First-principles data

unsupported 8-cation-layer Hf0.5Zr0.5O2 (100) slab cleaved from the tetragonal P42/nmc phase, indexed with a = 3.6 Å, b = 3.6 Å, c = 5.2 Å, alternating Hf/Zr layers, coverage of 1 HCl per 37 Å² surface cell on each side | r2SCAN+rVV10 (remark: not checked against measurements) | avg. bond length (cation layer no. 1 from the surface, top/bottom avg.): 2.129 Å | avg. bond length (cation layer no. 2 from the surface, top/bottom avg.): 2.162 Å | avg. bond length (cation layer no. 3 from the surface, top/bottom avg.): 2.142 Å | avg. bond length (cation layer no. 4 from the surface, top/bottom avg.): 2.151 Å